the reaction Ru(C6H6)(chd)* → Ru(C6H6)* + chd* on Ru(0001) precovered with 7.5 O per nm², 1.59 nm² cell, chd: 1,3-cyclohexadiene by r²SCAN+rVV10//rev-vdW-DF2 (remark: the same calculation in rev-vdW-DF2 missed its lab check on clean surfaces' barriers) => intrinsic activation energy of the surface step, from the adsorbed reactant 3.70 eV, ETS relative to the gas-phase reactant 1.94 eV